crystal  system  functional  remark  net Ir growth per cycle at 400 °C [atoms/nm²]
thermal ALD of Ir on Ir(111) using Ir(Me-amd)(CO)$_{2}$ and B$_{2}$H$_{6}$  doses: 10 Pa for 2 s then 100 Pa for 10 s, with 5 s purges, Me-amd: N,N'-dimethylacetamidinate  a mean-field microkinetic model on rev-vdW-DF2 (worse than guessing on published processes)  this model missed its lab check; the model has no sink for the precursor's carbon, so any that stays limits growth; saturation is unsure, as dense layers rebuild the surface; by-products leave only because the model's crowding weakens their binding; unlimited, CVD-like growth from an endless supply of gas, with solid BN favoured  170